According to r²SCAN, tetragonal Nb5 Sn1 Ta2 (space group #139) has a g(EF) of 1.08 per eV per atom.
At the r²SCAN level, orthorhombic Co1 N1 Sr1 (space group #62) shows a g(EF) of 0.24 per eV per atom.
According to r²SCAN, orthorhombic Ga3 Zn4 (space group #71) has a g(EF) of 0.31 per eV per atom.
According to r²SCAN, hexagonal Ca1 Pd6 Sb4 (space group #187) has a g(EF) of 0.38 per eV per atom.
At the r²SCAN level, V7Ru (space group Im-3m) shows a g(EF) of 1.25 per eV per atom.
At the r²SCAN level, rhombohedral Bi1 Pd6 Se1 (space group #166) shows a g(EF) of 0.56 per eV per atom.
According to r²SCAN, hexagonal P3 Sc4 Te1 (space group #194) has a g(EF) of 0.20 per eV per atom.
According to r²SCAN, ScCu8Ga3 (space group P3m1) has a g(EF) of 0.23 per eV per atom.